Simulation summary

GGA-PBEsol run on As₂CaOS₃ (space group #8) finished: ⟨d_NN⟩ (As site, 6-fold coordination) = 2.616 Å
GGA-PBEsol run on Ca₂S₂Se₃TeZn₄ (space group #5) finished: electron band mass = 0.16 m₀
GGA-PBEsol run on Al₇As₃P₂Sb₂ (space group #160) finished: electron band mass = 0.34 m₀
GGA-PBEsol run on As₂CdHf (space group #166) finished: N(E) within ~0.2 eV of E_F = 0.285 states/eV per atom, ⟨v_F⟩ = 5.567 10⁵ m/s